Computed values

Formula & System & Method & Remark & Result \\
\hline
scandium-doped wurtzite Zn$_{0.67}$Mg$_{0.33}$O (12.5% of the cation sites) with 6.25% compensating cation vacancies & no applied stress, one SQS realization with cell contents Zn$_{23}$Mg$_{16}$Sc$_{6}$O$_{48}$, uniformly poled (one domain) & DFT (PBEsol) & the same calculation in r2SCAN+rVV10 missed its lab check; uncertain, as one strain is very soft & piezoelectric strain constant d$_{31}$ -23.8 pm/V; piezoelectric strain constant d$_{15}$ -7.4 pm/V \\
polar Pca2₁ phase of Hf$_{0.5}$Zr$_{0.5}$O$_{2}$ with 6.25 cat.% Li and compensating vacancies on 4.69% of O sites & zero stress, single Hf$_{15}$Zr$_{15}$Li$_{2}$O$_{61}$ SQS, single domain, axis 1 ∥ long axis, axis 3 ∥ P (fluorite reference) & DFT (r2SCAN) & not checked against measurements; the polar phase is strongly distorted & piezoelectric strain constant d$_{31}$ 5.4 pm/V; piezoelectric strain constant d$_{32}$ -5.2 pm/V; piezoelectric strain constant d$_{15}$ 3.3 pm/V; piezoelectric strain constant d$_{24}$ 13.3 pm/V \\
polar orthorhombic (Pca21) Hf0.5Zr0.5O2 with Al on 9.38% of the cation sites and V on 9.38% of the cation sites & stress-free, one quasi-random Hf13Zr13Al3V3O64 cell, single domain, axis 1 the long one and 3 along the polarization as counted from fluorite & DFT (LDA) & not checked against measurements & piezoelectric strain constant d$_{31}$ -2.0 pm/V; piezoelectric strain constant d$_{32}$ -5.6 pm/V; piezoelectric strain constant d$_{15}$ -10.0 pm/V; piezoelectric strain constant d$_{24}$ 9.0 pm/V \\